## Zr5Al3 [I4/mcm]
GGA-PBEsol results
volumetric mass density: 5.57 g/cm^3
decomposition energy ΔEd (compound minus competing phases): 53 meV per atom
N(EF): 1.38 per eV per atom
expt.: Zr5Al3 (phase not stated): density 5.392 g/cm³ (X-ray density)

## Mg3BeSe4 [I-42m]
HSE06 hybrid DFT results
theoretical band gap: 3.79 eV